DFT results

Formula & Case & Functional & Remark & Mean length of the intact back bonds to O before the modification (surface Si bonded to 1 Cl of the added atoms) [Å] & Mean length of the intact back bonds to O after the modification (surface Si bonded to 1 Cl of the added atoms) [Å] \\
\hline
initially pristine α-quartz SiO$_2$(0001) siloxane surface in which 1.4 oxygen atoms per nm² have each been exchanged for 2 Cl & 1.44 nm² cell & r2SCAN+rVV10 & a rebuilt layer, which a real surface needn't reach & 1.605 & 1.614 \\